DFT results

Formula & System & Method & Remark & Result \\
\hline
zinc blende GaP & palladium substitutional on gallium (PdGa), net spin 3 μB at charge 0 and 2 μB at charge -1 & DD-r2SCAN & the spin is unsure & transition level ε(0/-1) measured from the VBM 0.84 eV; transition level ε(0/-1) measured down from the CBM 1.51 eV \\
an O vacancy with 2 N in place of 2 O beside it near the interface of amorphous HfO2 on monolayer MoS2 & 1.1 Å into the amorphous HfO2 from interface 1 & r2SCAN+rVV10 & one site in one model; the defect moves or rebonds away from this site; a lower structure may be missing; involves a charge at which two N have bonded as N2 or its anion; includes a wider rearrangement of the stack; not checked against measurements & passivation reaction energy (negative if exothermic) exchanging atoms with N2 molecules and O2 molecules (Fermi level at mid-gap of monolayer MoS2) 6.78 eV \\